Simulation summary

CdZn7Te8 [R3m], ε_biax = +2% in the (0001) plane / GGA-PBE / strain normal to the (0001) plane: -1.139 %
Al2Cu [P-3m1], -1% biaxial strain in the (0001) plane / GGA-PBEsol / strain normal to the (0001) plane: 0.540 %
Cd2SeTe [R3m], -1% biaxial strain in the (0001) plane / GGA-PBE / strain normal to the (0001) plane: 0.793 %
PbSiGe2 [P3m1], ε_biax = +0.75% in the (0001) plane / GGA-PBE / strain normal to the (0001) plane: -0.385 %
MgZnHf2O6 [R3], ε_biax = -2.4% in the (0001) plane / r²SCAN / strain normal to the (0001) plane: 1.960 %
Zn3SeTe2 [P3m1], ε_biax = -2% in the (0001) plane / r²SCAN / strain normal to the (0001) plane: 1.073 %
Co2Pd [P-3m1], ε_biax = -1% in the (0001) plane / GGA-PBEsol / strain normal to the (0001) plane: 0.671 %
GaAlN2 [P3m1], -2.4% biaxial strain in the (0001) plane / GGA-PBE / strain normal to the (0001) plane: 1.131 %
InGaSSe [P-3m1], +2.4% biaxial strain in the (0001) plane / PBE+D3(BJ) / strain normal to the (0001) plane: -1.584 %
EuPbSeTe [R3m], -1.5% biaxial strain in the (0001) plane / GGA-PBEsol / strain normal to the (0001) plane: 1.640 %
51R-SiC [R3m], +1.5% biaxial strain in the (0001) plane / GGA-PBE / strain normal to the (0001) plane: -0.276 %
TiSn2S3Se3 [P3m1], ε_biax = -1.6% in the (0001) plane / r2SCAN+D3(BJ) / strain normal to the (0001) plane: 1.133 %
Mo3WS5Se3 [P3m1], -0.8% biaxial strain in the (0001) plane / PBE+D3(BJ) / strain normal to the (0001) plane: 0.290 %
rhombohedral SbI3 [R-3], ε_biax = -0.5% in the (0001) plane / PBE+D3(BJ) / strain normal to the (0001) plane: 0.314 %
SrTiO3 [P63/mmc], ε_biax = +3.6% in the (0001) plane / GGA-PBEsol / strain normal to the (0001) plane: -2.037 %
Ge2Ga2Te5 [P-3m1], -1% biaxial strain in the (0001) plane / rev-vdW-DF2 / strain normal to the (0001) plane: 0.954 %